Calculated properties

* NbP (space group R3m): PBEsol volume 16 Å³/atom
* Ga2Te5 (space group I4/m): PET-OMAD-S+D3(BJ) (machine-learned potential) formation energy -0.2 eV/atom
* Tl2MnSnSe4 (space group I-42m), on the lattice of Tl2MnSnTe4: r2SCAN+rVV10 net magnetic moment 0.0 μB/atom
* CaAl3Ge (space group Cm): r2SCAN volume 20 Å³/atom
* AlSiTe3 (space group C2/m): evGW@r2SCAN computed band gap 2.0 eV
* MgCu2SiTe4 (space group I-42m): LDA computed smallest direct gap 0.699 eV
* Cu2Al3 (space group I4/mmm): r2SCAN lowest optical phonon at the zone centre (negative if imaginary) 81.39 cm⁻¹
* Al2CTe (space group I-42d): HSE06 computed band gap 1.4 eV